DFT-LDA predicts that a neutral Pd interstitial in PbPdF4 (space group I4/mcm) (24-atom cell, from the pure elements) has a formation energy of 2.40 eV.

r²SCAN predicts that a neutral oxygen vacancy defect (Vac$_\text{O}$) (5-fold site) in barium copper tungsten oxide (Ba$_{2}$CuWO$_{6}$) (space group I4/mmm) (vs. pure elements, 30 atoms/cell) has a formation energy of 3.86 eV.

GAM predicts that a neutral carbon vacancy defect (Vac$_\text{C}$) (site 1 of 2) in Zr$_{8}$C$_{3}$N$_{2}$ (space group C2/m) (vs. pure elements, 26 atoms/cell) (remark: doubtful: it includes the strain energy of another functional's geometry) has a formation energy of 1.01 eV.

r2SCAN+rVV10 gives the neutral germanium self-interstitial (Ge$_\text{i}$) in Ge$_{2}$Sb$_{4}$STe$_{7}$ (space group Pm) (vs. pure elements, 28 atoms/cell) a formation energy of 1.81 eV.

r²SCAN gives a neutral copper vacancy defect (Vac$_\text{Cu}$) (next to 4 Ag and 8 Cu) in intermetallic PtAgCu$_{6}$ (space group P4/mmm) (vs. pure elements, 32 atoms/cell) a formation energy of 0.80 eV.

HSE predicts that a neutral gold antisite on the scandium site (Au$_\text{Sc}$) in intermetallic ScPtAu (space group I4mm) (vs. pure elements, 27 atoms/cell) (remark: doubtful: it includes the strain energy of another functional's geometry) has a formation energy of 3.03 eV.

optPBE-vdW predicts that a neutral Sc vacancy (next to 12 Cu, 1 Pd and 3 Sc) in Sc3PdCu8 (space group P3m1) (36-atom cell, from the pure elements) (remark: doubtful: it includes the strain energy of another functional's geometry) has a formation energy of 2.00 eV.

HSE predicts that a neutral gallium antisite on the aluminum site (Ga$_\text{Al}$) (next to 1 P and 3 Sb) in Al$_{4}$GaP$_{2}$Sb$_{3}$ (space group Imm2) (vs. pure elements, 30 atoms/cell) (remark: doubtful: it includes the strain energy of another functional's geometry) has a formation energy of 0.17 eV.